First-principles data

| Crystal | Space group | Case | Method | V/N [Å3/atom] |
|---|---|---|---|---|
| CdHg3Te4 | I-42m, No. 121 | under 3 GPa | PBEsol | 32 |
| Cs2K2CdP2 | R-3m | - | optB88-vdW | 40 |